According to DFT (r2SCAN), the (110) facet of FeAl5 (I4/mcm) has an E_surf of 1.2 J/m^2.
According to DFT (r2SCAN), K3ZnH5 (I4/mcm) has a magnetic moment of 0.0 μB per atom.
According to hybrid DFT (HSE06), Ag2O3 (Fdd2) has a calculated energy band gap of 1.8 eV.
According to DFT (r2SCAN), Pd5ZnS (P4/mmm) has a magnetic moment of 0.0 μB per atom.
At the DFT (r2SCAN) level, Co5Al6 (Immm) shows a volume of 12 A^3/atom.
At the DFT (PBEsol) level, TmCoGe (Pnma) shows a shear modulus G of 66 GPa and a Young's modulus of 168 GPa.
At the DFT (r2SCAN) level, MgV4O10 (P-1) (remark: the magnetic order is undecided) shows a magnetic moment of 0.1 μB per atom.
At the DFT (r2SCAN) level, Fe5Ga2Al (I4/mmm) shows a magnetic moment of 1.5 μB per atom.